Calculated properties

With HSE06@PBE, we obtain for CdZnSn2O6 in R3 (+2.25% shear strain between [1-100] and [0001]) a theoretical lowest direct band-gap energy E_dir of 3.041 eV. With PBEsol0, we obtain for KNbO3 in Pm-3m a theoretical lowest direct band-gap energy E_dir of 3.938 eV. Calculations on AlBa2O6Ta in P4/mmm, tetragonal ((001) biaxial strain, ε = +2%) with HSE06@PBE yield a theoretical lowest direct band-gap energy E_dir of 3.025 eV. Calculations on GeSi in P3m1, trigonal (under biaxial strain of +1.5% in the (0001) plane, other dimensions fixed) with PBEsol yield a theoretical lowest direct band-gap energy E_dir of 0.706 eV. With PBE0@PBE, we obtain for O2Sn in P63mc, hexagonal ((0001) biaxial strain, ε = +4.5%) a theoretical lowest direct band-gap energy E_dir of 2.578 eV. When unstrained O2Sn (rutile, P42/mnm) is measured, the band gap is 3.59 eV. With HSE06@PBE, we obtain for Mo4SSe7 in Pm, monoclinic ((001) biaxial strain, ε = -0.75%) a theoretical lowest direct band-gap energy E_dir of 1.487 eV. Calculations on AsGaInSb in P3m1, trigonal (same cell size and shape as InAlAsSb) with B3LYP yield a theoretical lowest direct band-gap energy E_dir of 0.532 eV. Calculations on CdMoO6Te in P-421m, tetragonal with rev-vdW-DF2 yield a theoretical lowest direct band-gap energy E_dir of 3.161 eV. Experiment gives it a band gap of 3.59 eV (tetragonal). With HSE06, we obtain for WN2 in P-6m2 (-1% uniaxial strain along [1-100]) a theoretical lowest direct band-gap energy E_dir of 2.140 eV. With PBE, we obtain for CaO6SrTi2 in Imm2, orthorhombic a theoretical lowest direct band-gap energy E_dir of 2.243 eV. Calculations on Nb2O5 in P21/m, monoclinic with HSE06@PBE yield a theoretical lowest direct band-gap energy E_dir of 4.795 eV. In experiments on Nb2O5 (orthorhombic, Pbam), the band gap is 3.5 eV. Calculations on Cs2NaBiF6 in P4/mmm with AM05 yield a theoretical lowest direct band-gap energy E_dir of 3.322 eV.